Calculations on the (001) surface plane of Y$_3$C$_4$ (yttrium carbide) [P4/mnc] (C termination above Y$_5$C$_4$) with r²SCAN yield an E$_{vac}$ − E$_F$ of 3.40 eV.

With r²SCAN, we obtain for the (11-20) surface plane of LaFe$_{12}$B$_6$ (lanthanum iron boride) [R-3m] (LaFe$_2$B$_2$ termination above 3 Fe) an E$_{vac}$ − E$_F$ of 3.46 eV.